r2SCAN with a full core hole run on underdense amorphous InGaZnO4 of density 5.24 g/cm³, mean spectrum of 8 random O atoms, melt-quench model no. 3, without defects, 1 eV smearing, energy calibration from the experimental ZnO peak position (remark: not checked against measurements; a learned potential made the glass) finished: peak cross-section of the O K-edge absorption (1st of 2 peaks) = 0.92 Mb, peak cross-section of the O K-edge absorption (2nd of 2 peaks) = 0.88 Mb
r2SCAN with a full core hole run on amorphous mixed oxide of indium, gallium and zinc in the atomic proportions 1:3:2, O atom (neighbours Ga at 1.78 Å (which has 4 O), Zn at 1.87 Å (4 O), Zn at 1.96 Å (4 O)), melt-quench model no. 3, without defects, 1 eV smearing, energy calibration from the experimental ZnO peak position (remark: not checked against measurements; a learned potential made the glass) finished: peak cross-section of the O K-edge absorption (1st of 3 peaks) = 0.84 Mb, peak cross-section of the O K-edge absorption (2nd of 3 peaks) = 1.06 Mb, peak cross-section of the O K-edge absorption (3rd of 3 peaks) = 0.67 Mb
r2SCAN with a full core hole run on amorphous In-Ga-Zn oxide (In:Ga:Zn = 1:2:1), mean spectrum of 8 random O atoms, defect-free, quenched sample 4, 1 eV broadening, energy scale calibrated to ZnO's measured peak (remark: not checked against measurements; a learned potential made the glass) finished: peak cross-section of the O K-edge absorption (the only peak) = 1.06 Mb
r2SCAN with a full core hole run on amorphous In-Zn oxide (In:Zn = 1:1), O atom (neighbours Zn at 2.00 Å (which has 4 O), Zn at 2.01 Å (4 O), In at 2.09 Å (5 O), In at 2.25 Å (6 O)), defect-free, quenched sample 4, 1 eV broadening, energy scale calibrated to ZnO's measured peak (remark: not checked against measurements; a learned potential made the glass) finished: peak cross-section of the O K-edge absorption (1st of 2 peaks) = 1.00 Mb, peak cross-section of the O K-edge absorption (2nd of 2 peaks) = 0.90 Mb
r2SCAN with a full core hole run on amorphous In-Ga oxide (In:Ga = 1:1), O atom (neighbours Ga at 1.84 Å (which has 4 O), Ga at 1.92 Å (4 O), In at 2.09 Å (5 O); 2.4 Å from the defect) at an O vacancy (charge +2; the missing O was bonded to 2 In and 1 Ga; nearest metals In at 2.2 Å, In at 2.2 Å, Ga at 2.3 Å, Ga at 3.5 Å and Ga at 3.5 Å), 1 eV broadening, energy scale calibrated to ZnO's measured peak (remark: not checked against measurements; a learned potential made the glass) finished: peak cross-section of the O K-edge absorption (1st of 3 peaks) = 1.00 Mb, peak cross-section of the O K-edge absorption (2nd of 3 peaks) = 0.82 Mb, peak cross-section of the O K-edge absorption (3rd of 3 peaks) = 0.78 Mb
r2SCAN with a full core hole run on Ga2O3 (amorphous), O atom (neighbours Ga at 1.95 Å (which has 3 O), Ga at 1.97 Å (5 O), Ga at 2.00 Å (4 O), Ga at 2.10 Å (5 O); 2.22 Å from the defect) at an O vacancy (charge 0; the missing O was bonded to 3 Ga; nearest metals Ga at 1.6 Å, Ga at 1.6 Å, Ga at 1.9 Å, Ga at 3.4 Å and Ga at 3.5 Å), 1 eV line broadening, absolute energy scale set by the measured peak of ZnO (remark: not checked against measurements; a learned potential made the glass) finished: peak cross-section of the O K-edge absorption (1st of 4 peaks) = 1.11 Mb, peak cross-section of the O K-edge absorption (2nd of 4 peaks) = 1.06 Mb, peak cross-section of the O K-edge absorption (3rd of 4 peaks) = 0.74 Mb, peak cross-section of the O K-edge absorption (4th of 4 peaks) = 0.66 Mb
LAK with a full core hole on r2SCAN geometries run on amorphous In-Ga-O with In:Ga = 3:1, mean spectrum of 32 random O atoms, pristine structure, 1 eV smearing, energy scale set by matching the ZnO peak to experiment (remark: not checked against measurements; a learned potential made the glass) finished: peak cross-section of the O K-edge absorption (1st of 2 peaks) = 0.95 Mb, peak cross-section of the O K-edge absorption (2nd of 2 peaks) = 0.68 Mb
r2SCAN with half a core hole run on amorphous mixed oxide of indium, gallium and zinc in the atomic proportions 5:1:6, mean spectrum of 8 random O atoms, melt-quench model no. 2, without defects, 1 eV smearing, energy calibration from the experimental ZnO peak position (remark: not checked against measurements; a learned potential made the glass) finished: peak cross-section of the O K-edge absorption (1st of 2 peaks) = 0.99 Mb, peak cross-section of the O K-edge absorption (2nd of 2 peaks) = 0.85 Mb